Computed values

r²SCAN+U predicts that Y2CoTiO6 [P21/c] has a conduction-band density-of-states effective mass of 3.1 m_e, an effective DOS Nc (T = 300 K) of 1.4e+20 cm⁻³, an energy separation to the next conduction band of the same spin of 0.04 eV, a hole mass of 5.9 m_e, a density-of-states mass md* for holes of 9.9 m_e and a 300 K effective density of valence-band states NV of 7.9e+20 cm⁻³. r²SCAN predicts that IrZnBa3O6 [C2/c, No. 15] has a conduction-band density-of-states effective mass of 5.1 m_e, an effective DOS Nc (T = 300 K) of 2.9e+20 cm⁻³, an energy separation to the next conduction band of the same spin of 0.00 eV, an energy distance to the bottom of the conduction band of opposite spin of 2.15 eV, a hole mass of 2.8 m_e and a density-of-states mass md* for holes of 2.1 m_e. r²SCAN+rVV10 gives ErPr2Cs3Te6 [C2/m, No. 12] a conduction-band density-of-states effective mass of 1.2 m_e, an effective DOS Nc (T = 300 K) of 3.5e+19 cm⁻³, an E_CB2 − E_CB1 of 0.25 eV, a hole mass of 0.56 m_e, a density-of-states mass md* for holes of 1.1 m_e and a 300 K effective density of valence-band states NV of 2.8e+19 cm⁻³. r²SCAN+U gives VTiO3 [P1, No. 1] a conduction-band density-of-states effective mass of 4.8 m_e, an effective DOS Nc (T = 300 K) of 2.7e+20 cm⁻³, an energy separation to the next conduction band of the same spin of 0.08 eV, an energy distance to the bottom of the conduction band of opposite spin of 0.11 eV, a hole mass of 14 m_e and a density-of-states mass md* for holes of 13 m_e. r²SCAN predicts that Yb2LiF7 [Cmm2, No. 35] has a conduction-band density-of-states effective mass of 21 m_e, an effective DOS Nc (T = 300 K) of 2.4e+21 cm⁻³, an energy separation to the next conduction band of the same spin of 0.02 eV, a hole mass of 17 m_e, a density-of-states mass md* for holes of 13 m_e and a 300 K effective density of valence-band states NV of 1.2e+21 cm⁻³. r²SCAN+rVV10 gives TaPNCl7 [P21/c] a conduction-band density-of-states effective mass of 17 m_e, an effective DOS Nc (T = 300 K) of 1.7e+21 cm⁻³, an E_CB2 − E_CB1 of 0.00 eV, a hole mass of 9.4 m_e, a density-of-states mass md* for holes of 8.5 m_e and a 300 K effective density of valence-band states NV of 6.2e+20 cm⁻³. r²SCAN+rVV10 predicts that CePbRb2Se4 [P2/m, No. 10] has a conduction-band density-of-states effective mass of 23 m_e, an effective DOS Nc (T = 300 K) of 2.7e+21 cm⁻³, an E_CB2 − E_CB1 of 0.00 eV, a hole mass of 0.99 m_e, a density-of-states mass md* for holes of 1.2 m_e and a 300 K effective density of valence-band states NV of 3.5e+19 cm⁻³. r²SCAN predicts that Pr3GeO9P [P21/c, No. 14] has a conduction-band density-of-states effective mass of 0.83 m_e, an effective DOS Nc (T = 300 K) of 1.9e+19 cm⁻³, an E_CB2 − E_CB1 of 0.02 eV, a hole mass of 9.8 m_e, a density-of-states mass md* for holes of 9.5 m_e and a 300 K effective density of valence-band states NV of 7.3e+20 cm⁻³. r²SCAN+rVV10 gives RaTe2 [C2/c] a conduction-band density-of-states effective mass of 0.72 m_e, an effective DOS Nc (T = 300 K) of 1.5e+19 cm⁻³, an E_CB2 − E_CB1 of 0.17 eV, a hole mass of 1.3 m_e, a density-of-states mass md* for holes of 3.5 m_e and a 300 K effective density of valence-band states NV of 1.7e+20 cm⁻³. r²SCAN predicts that DyLa3O6 [R-3, No. 148] has a conduction-band density-of-states effective mass of 0.60 m_e, an effective DOS Nc (T = 300 K) of 1.2e+19 cm⁻³, an E_CB2 − E_CB1 of 0.56 eV, a hole mass of 7.6 m_e, a density-of-states mass md* for holes of 16 m_e and a 300 K effective density of valence-band states NV of 1.5e+21 cm⁻³. r²SCAN predicts that scheelite-type CsTcO4 [I41/a] has a conduction-band density-of-states effective mass of 5.5 m_e, an effective DOS Nc (T = 300 K) of 3.2e+20 cm⁻³, an E_CB2 − E_CB1 of 0.00 eV, a hole mass of 13 m_e, a density-of-states mass md* for holes of 18 m_e and a 300 K effective density of valence-band states NV of 1.9e+21 cm⁻³. r²SCAN gives TaZnO3 [P-1, No. 2] a conduction-band density-of-states effective mass of 1.1 m_e, an effective DOS Nc (T = 300 K) of 3e+19 cm⁻³, an E_CB2 − E_CB1 of 0.30 eV, a hole mass of 0.98 m_e, a density-of-states mass md* for holes of 2.1 m_e and a 300 K effective density of valence-band states NV of 7.9e+19 cm⁻³.